Simulation summary

With harmonic transition-state theory on optB88-vdW//rev-vdW-DF2, we obtain for cyclo[CH2CH2CH2CH2CH2]* → cyclo[CH2CH2CH2CH2CH]* + H* on the Si-terminated (111) surface of CoSi2 (remark: the same calculation in rev-vdW-DF2 missed its lab check on barriers) a log₁₀ of the forward rate constant kf (s⁻¹) at 200 °C of 0.5, a log₁₀ of the forward rate constant kf (s⁻¹) at 300 °C of 2.4, a log₁₀ of the forward rate constant kf (s⁻¹) at 400 °C of 3.8, a lg(k_rev/s⁻¹) at 300 °C, site-normalised, unit coverages of 2.4 and a log10 γ at 300 °C, γ = reaction probability per gas-surface collision of -9.2.

With harmonic transition-state theory on RPBE//rev-vdW-DF2, we obtain for CCHCHCHCH(C)O* → CHCHCHC* + CCHO* on Ru(10-11) a log₁₀ of the forward rate constant kf (s⁻¹) at 200 °C of 9.2, a log₁₀ of the forward rate constant kf (s⁻¹) at 300 °C of 9.9, a log₁₀ of the forward rate constant kf (s⁻¹) at 400 °C of 10.5 and a lg(k_rev/s⁻¹) at 300 °C, site-normalised, unit coverages of 1.2.

Calculations on the reaction Al(N(CH3)2)2(Cp)* → Al(N(CH3)2)2* + (Cp)* on Al-terminated RuAl(100) with harmonic transition-state theory on r2SCAN+rVV10//rev-vdW-DF2 (remark: the same calculation in rev-vdW-DF2 missed its lab check on barriers) yield a log₁₀ of the forward rate constant kf (s⁻¹) at 200 °C of 9.2, a log₁₀ of the forward rate constant kf (s⁻¹) at 300 °C of 10.1, a log₁₀ of the forward rate constant kf (s⁻¹) at 400 °C of 10.7, a lg(k_rev/s⁻¹) at 300 °C, site-normalised, unit coverages of 10.1 and a log10 γ at 300 °C, γ = reaction probability per gas-surface collision of 0.0.

With harmonic transition-state theory on r2SCAN+rVV10//rev-vdW-DF2, we obtain for the reaction of adsorbed cyclo[C(CHCH)CCHCHCH] with adsorbed O to adsorbed cyclo[C(CCH)CCHCHCH] and OH on Rh(211) (remark: the same calculation in rev-vdW-DF2 missed its lab check on barriers; the slab's lower magnetic state isn't used) a base-10 logarithm of the per-site forward rate constant in s⁻¹ at 200 °C and unit coverages of 0.0, a base-10 logarithm of the per-site forward rate constant in s⁻¹ at 300 °C and unit coverages of 2.4, a base-10 logarithm of the per-site forward rate constant in s⁻¹ at 400 °C and unit coverages of 4.1 and a lg(k_rev/s⁻¹) at 300 °C, site-normalised, unit coverages of -1.8.

Calculations on WO(CH3)F3* + H* -> WOF3* + CH4* on W (110) with harmonic transition-state theory on optB88-vdW//rev-vdW-DF2 (remark: the same calculation in rev-vdW-DF2 missed its lab check on barriers) yield a base-10 logarithm of the per-site forward rate constant in s⁻¹ at 200 °C and unit coverages of 0.7, a base-10 logarithm of the per-site forward rate constant in s⁻¹ at 300 °C and unit coverages of 3.0, a base-10 logarithm of the per-site forward rate constant in s⁻¹ at 400 °C and unit coverages of 4.7 and a lg(k_rev/s⁻¹) at 300 °C, site-normalised, unit coverages of -2.9.

With harmonic transition-state theory on r2SCAN+rVV10//rev-vdW-DF2, we obtain for the formation of CH3* and adsorbed atomic carbon from CH3C* on silicon-terminated PtSi(011) in the b < a < c cell setting (remark: the same calculation in rev-vdW-DF2 missed its lab check on barriers; the surface itself rearranges) a log₁₀ of the forward rate constant kf (s⁻¹) at 200 °C of -15.5, a log₁₀ of the forward rate constant kf (s⁻¹) at 300 °C of -10.4 and a log₁₀ of the forward rate constant kf (s⁻¹) at 400 °C of -6.8.

With harmonic transition-state theory on r2SCAN+rVV10//rev-vdW-DF2, we obtain for AlH(CH3)2(ads) + Ti(CH3)Cl3(ads) → AlH(CH3)2Cl(ads) + Ti(CH3)Cl2(ads) on Al-terminated γ-TiAl(110) (remark: the same calculation in rev-vdW-DF2 missed its lab check on barriers; the slab's lower magnetic state isn't used) a base-10 logarithm of the per-site forward rate constant in s⁻¹ at 200 °C and unit coverages of 0.7, a base-10 logarithm of the per-site forward rate constant in s⁻¹ at 300 °C and unit coverages of 2.9 and a base-10 logarithm of the per-site forward rate constant in s⁻¹ at 400 °C and unit coverages of 4.4.

Calculations on the reaction NH3* → NH2* + H* on Mo(111) with harmonic transition-state theory on optB88-vdW//rev-vdW-DF2 (remark: the same calculation in rev-vdW-DF2 missed its lab check on barriers) yield a log₁₀ of the forward rate constant kf (s⁻¹) at 200 °C of 4.9, a log₁₀ of the forward rate constant kf (s⁻¹) at 300 °C of 6.2, a log₁₀ of the forward rate constant kf (s⁻¹) at 400 °C of 7.0, a lg(k_rev/s⁻¹) at 300 °C, site-normalised, unit coverages of -0.5 and a log10 γ at 300 °C, γ = reaction probability per gas-surface collision of -0.3.

With harmonic transition-state theory on r2SCAN+rVV10//rev-vdW-DF2, we obtain for the reaction TaCp2* → Ta(cyclo[CCHCHCHCH])(Cp)* + H* on Si-terminated TaSi2(10-12) (remark: the same calculation in rev-vdW-DF2 missed its lab check on barriers; the surface itself rearranges) a log₁₀ of the forward rate constant kf (s⁻¹) at 200 °C of 8.7, a log₁₀ of the forward rate constant kf (s⁻¹) at 300 °C of 9.4, a log₁₀ of the forward rate constant kf (s⁻¹) at 400 °C of 9.9 and a lg(k_rev/s⁻¹) at 300 °C, site-normalised, unit coverages of -0.9.

With harmonic transition-state theory on rev-vdW-DF2, we obtain for the reaction CH3NC(CH3)NCH* → CH2NC(CH3)NCH* + H* on Al/Co-terminated CoAl(110) (remark: this method missed its lab check on barriers) a log₁₀ of the forward rate constant kf (s⁻¹) at 200 °C of 5.8, a log₁₀ of the forward rate constant kf (s⁻¹) at 300 °C of 6.9, a log₁₀ of the forward rate constant kf (s⁻¹) at 400 °C of 7.7 and a lg(k_rev/s⁻¹) at 300 °C, site-normalised, unit coverages of 4.8.

Calculations on the formation of cyclo[C(CHCH3)CHCHCHCH]* and OH* from adsorbed ethylcyclopentadienyl and O* on Ni(111) with harmonic transition-state theory on r2SCAN+rVV10//rev-vdW-DF2 (remark: the same calculation in rev-vdW-DF2 missed its lab check on barriers; the barrier may be too low, as DFT didn't follow the whole path) yield a base-10 logarithm of the per-site forward rate constant in s⁻¹ at 200 °C and unit coverages of 5.4, a base-10 logarithm of the per-site forward rate constant in s⁻¹ at 300 °C and unit coverages of 6.7, a base-10 logarithm of the per-site forward rate constant in s⁻¹ at 400 °C and unit coverages of 7.6 and a lg(k_rev/s⁻¹) at 300 °C, site-normalised, unit coverages of 4.4.

Calculations on the reaction B2* → 2 B* on Co/Si-terminated CoSi(100) with harmonic transition-state theory on r2SCAN+rVV10//rev-vdW-DF2 (remark: the same calculation in rev-vdW-DF2 missed its lab check on barriers; the surface itself rearranges; the saddle has no imaginary mode on a rigid slab; a lower path, on which other bonds change too, may exist; the barrier may be far too high, as the path may not begin at the reactant's lowest pose; the slab's lower magnetic state isn't used) yield a log₁₀ of the forward rate constant kf (s⁻¹) at 200 °C of -8.7, a log₁₀ of the forward rate constant kf (s⁻¹) at 300 °C of -4.9 and a log₁₀ of the forward rate constant kf (s⁻¹) at 400 °C of -2.2.

With harmonic transition-state theory on optB88-vdW//rev-vdW-DF2, we obtain for the dissociation of adsorbed C2H4 into adsorbed CH2CH and H on Ir(211) (remark: the same calculation in rev-vdW-DF2 missed its lab check on barriers) a log₁₀ of the forward rate constant kf (s⁻¹) at 200 °C of 10.1, a log₁₀ of the forward rate constant kf (s⁻¹) at 300 °C of 10.6, a log₁₀ of the forward rate constant kf (s⁻¹) at 400 °C of 10.9, a lg(k_rev/s⁻¹) at 300 °C, site-normalised, unit coverages of 7.1 and a log10 γ at 300 °C, γ = reaction probability per gas-surface collision of 0.0.

Calculations on CH3CH(ads) → CH3(ads) + CH(ads) on Al3Ta(110) with Al termination with harmonic transition-state theory on rev-vdW-DF2 (remark: this method missed its lab check on barriers) yield a log₁₀ of the forward rate constant kf (s⁻¹) at 200 °C of -1.6, a log₁₀ of the forward rate constant kf (s⁻¹) at 300 °C of 1.0, a log₁₀ of the forward rate constant kf (s⁻¹) at 400 °C of 2.8 and a lg(k_rev/s⁻¹) at 300 °C, site-normalised, unit coverages of 1.2.

With harmonic transition-state theory on rev-vdW-DF2, we obtain for the SiN(a) → N(a) + Si(a) dissociation step on the Si-terminated (112) facet of tetragonal WSi2 (remark: this method missed its lab check on barriers; the surface itself rearranges; the saddle has no imaginary mode on a rigid slab) a log₁₀ of the forward rate constant kf (s⁻¹) at 200 °C of 7.5, a log₁₀ of the forward rate constant kf (s⁻¹) at 300 °C of 8.4 and a log₁₀ of the forward rate constant kf (s⁻¹) at 400 °C of 9.1.

With harmonic transition-state theory on r2SCAN+rVV10//rev-vdW-DF2, we obtain for Ti(NH)Br3* → Ti(NH)Br2* + Br* on N/Ti-terminated TiN(100) (remark: the same calculation in rev-vdW-DF2 missed its lab check on barriers) a log₁₀ of the forward rate constant kf (s⁻¹) at 200 °C of 5.4, a log₁₀ of the forward rate constant kf (s⁻¹) at 300 °C of 6.7, a log₁₀ of the forward rate constant kf (s⁻¹) at 400 °C of 7.6 and a lg(k_rev/s⁻¹) at 300 °C, site-normalised, unit coverages of 9.9.

With harmonic transition-state theory on rev-vdW-DF2, we obtain for the reaction Ti(CH3NCH2)(N(CH3)2)2(Cp)* → Ti(N(CH3)2)2(Cp)* + CH3NCH2* on Si-terminated C49-TiSi2(021) (axes a < c < b) (remark: this method missed its lab check on barriers) a log₁₀ of the forward rate constant kf (s⁻¹) at 200 °C of 1.7, a log₁₀ of the forward rate constant kf (s⁻¹) at 300 °C of 3.6, a log₁₀ of the forward rate constant kf (s⁻¹) at 400 °C of 4.9 and a lg(k_rev/s⁻¹) at 300 °C, site-normalised, unit coverages of -3.6.

Calculations on the surface reaction CHNH(a) → CH(a) + NH(a) on Si-terminated MnP-structured RhSi(011) (axes b < a < c) with harmonic transition-state theory on r2SCAN+rVV10//rev-vdW-DF2 (remark: the same calculation in rev-vdW-DF2 missed its lab check on barriers) yield a log₁₀ of the forward rate constant kf (s⁻¹) at 200 °C of -6.0, a log₁₀ of the forward rate constant kf (s⁻¹) at 300 °C of -2.6, a log₁₀ of the forward rate constant kf (s⁻¹) at 400 °C of -0.3 and a lg(k_rev/s⁻¹) at 300 °C, site-normalised, unit coverages of 8.0.

Calculations on the reaction Si3H8* → SiH3SiH2SiH2* + H* on Si-terminated TiSi(210) (axes b < c < a) with harmonic transition-state theory on rev-vdW-DF2 (remark: this method missed its lab check on barriers; an adsorbate has partly split; it probably has a faster way to split) yield a log₁₀ of the forward rate constant kf (s⁻¹) at 200 °C of 12.0, a log₁₀ of the forward rate constant kf (s⁻¹) at 300 °C of 12.1, a log₁₀ of the forward rate constant kf (s⁻¹) at 400 °C of 12.2 and a lg(k_rev/s⁻¹) at 300 °C, site-normalised, unit coverages of 9.3.

Calculations on CCHCHCHCO* + O* -> CCHCCHCO* + OH* on Co (0001) with harmonic transition-state theory on rev-vdW-DF2 (remark: this method missed its lab check on barriers) yield a base-10 logarithm of the per-site forward rate constant in s⁻¹ at 200 °C and unit coverages of 0.0, a base-10 logarithm of the per-site forward rate constant in s⁻¹ at 300 °C and unit coverages of 2.3, a base-10 logarithm of the per-site forward rate constant in s⁻¹ at 400 °C and unit coverages of 4.0 and a lg(k_rev/s⁻¹) at 300 °C, site-normalised, unit coverages of 4.8.

Calculations on the reaction Ta(N(CH3)2)4N* → Ta(N(CH3)2)3N* + N(CH3)2* on N-terminated ε-TaN(10-11) with harmonic transition-state theory on r2SCAN+rVV10//rev-vdW-DF2 (remark: the same calculation in rev-vdW-DF2 missed its lab check on barriers; no saddle, as the path falls straight to the products) yield a log₁₀ of the forward rate constant kf (s⁻¹) at 200 °C of 12.7, a log₁₀ of the forward rate constant kf (s⁻¹) at 300 °C of 12.9, a log₁₀ of the forward rate constant kf (s⁻¹) at 400 °C of 12.9 and a lg(k_rev/s⁻¹) at 300 °C, site-normalised, unit coverages of -5.5.

With harmonic transition-state theory on RPBE//rev-vdW-DF2, we obtain for *CH2CHC → *CHCHC + *H on NiSi2(111) (Si-terminated) a log₁₀ of the forward rate constant kf (s⁻¹) at 200 °C of -1.2, a log₁₀ of the forward rate constant kf (s⁻¹) at 300 °C of 1.3, a log₁₀ of the forward rate constant kf (s⁻¹) at 400 °C of 3.1 and a lg(k_rev/s⁻¹) at 300 °C, site-normalised, unit coverages of 1.7.

Calculations on Al(C2H5)F* → Al(C2H5)* + F* on Al/Ni-terminated NiAl(110) with harmonic transition-state theory on RPBE//rev-vdW-DF2 yield a log₁₀ of the forward rate constant kf (s⁻¹) at 200 °C of 6.6, a log₁₀ of the forward rate constant kf (s⁻¹) at 300 °C of 7.7, a log₁₀ of the forward rate constant kf (s⁻¹) at 400 °C of 8.5 and a lg(k_rev/s⁻¹) at 300 °C, site-normalised, unit coverages of 12.7.

Calculations on the reaction Ir(Me-amd)(CO)2* → Ir(Me-amd)(CO)* + CO* on Si-terminated IrSi(011) (axes b < a < c) (Me-amd: N,N'-dimethylacetamidinate) with harmonic transition-state theory on optB88-vdW//rev-vdW-DF2 (remark: the same calculation in rev-vdW-DF2 missed its lab check on barriers) yield a log₁₀ of the forward rate constant kf (s⁻¹) at 200 °C of 7.9, a log₁₀ of the forward rate constant kf (s⁻¹) at 300 °C of 8.9, a log₁₀ of the forward rate constant kf (s⁻¹) at 400 °C of 9.6, a lg(k_rev/s⁻¹) at 300 °C, site-normalised, unit coverages of 4.8 and a log10 γ at 300 °C, γ = reaction probability per gas-surface collision of 0.0.